Calculations on the Ti-Zn-In compound Ti3Zn2In (space group P4/mmm, #123) with HSEsol yield a lowest zone-centre optic mode frequency (negative when imaginary) of 87.66 cm^-1.
With PET-OMat-S (machine-learned potential), we obtain for the Mn-Fe compound Mn3Fe2 (space group P4/mmm, #123) a Voigt–Reuss–Hill shear modulus of 71.60 GPa, an E_Hill of 190.9 GPa, an elastic stiffness c11 of 239.3 GPa, an elastic stiffness c12 of 168.4 GPa, an elastic stiffness c13 of 169.1 GPa and an elastic stiffness c33 of 222.6 GPa.